DFT results

Within SevenNet-l3i5 (machine-learned potential), Cu2SnO4 (space group I-42m) (remark: doubtful: it relaxed to a cell whose proportions differ from the given one's by over 8%) is found to have a Hill-averaged shear modulus GH of 16.90 GPa, an E_VRH of 46.36 GPa, an elastic constant C11 of 171.5 GPa, an elastic constant C12 of 100.4 GPa, an elastic constant C13 of 51.86 GPa and an elastic constant C33 of 36.60 GPa.
Within GGA-PBE, Hf7ZrC8 (space group C2/m) (at 2.5 GPa) is found to have a cell parameter a of 10.39 Å, a lattice parameter b of 4.648 Å, a cell length c of 9.297 Å, a density of 11.88 g/cm^3, an avg. NN distance rNN of 2.320 Å and a smallest first-neighbour distance of zirconium of 2.324 Å.
Within MACE-MPA-0 (machine-learned potential), orthorhombic FeCoB (space group Ima2, #46) is found to have a formation energy of -0.3 eV per atom.
Within GGA-PBEsol, tetragonal SnSi₃ (space group P4̄m2, #115) is found to have a volume of 23 A^3/atom.